HfO2 (space group Pca21), -1% biaxial strain in the (001) plane; DFT (PBE); unit cell dimension a 5.215 angstrom; b lattice parameter 4.997 angstrom; unit cell dimension c 5.110 angstrom; density ρ 10.50 g cm⁻³; mean nearest-neighbour distance 2.061 angstrom; minimum distance from Hf to its nearest neighbors 2.031 angstrom [measured: unstrained HfO2 (phase not stated): density 10.108 g/cm³ (X-ray diffraction)]